HSE06 ΔSCF on r²SCAN+rVV10 geometries run on clean a-InGaZnO4 slab, surface Ga atom (bonded to 3 O, and to C of the adsorbate; 2.4 Å below the adsorbate-free surface's top heavy atom) beside reacted GaEt3 (split into C4H10Ga (on O) and C2H5 (on Ga)), adsorbed at a surface density of 0.86 × 10¹⁴ per cm² (remark: its lab check passed, but had no case like this; one small patch, and a learned potential made the glass; other products may be lower) finished: Ga 2p3/2 binding energy shift relative to the substrate peak = -0.32 eV